DFT results

We ran HSE on the (110) surface of YbAu2 [#139] (7.8 Å film) (remark: doubtful) and found that its density of electronic states g(E) within roughly 0.2 eV on either side of the Fermi level is 0.273 states/eV per atom.